DFT results

Formula  Symmetry  Method  Remark  Lattice parameter a [Å]  Cell length b [Å]  c-axis lattice parameter [Å]  Density [g/cm3]  Average nearest-neighbour interatomic distance [Å]  Shortest interatomic contact [Å]
CdMnTe2  Pmn21  PBE  not the ground state  4.585  7.867  7.487  5.196  2.762  2.722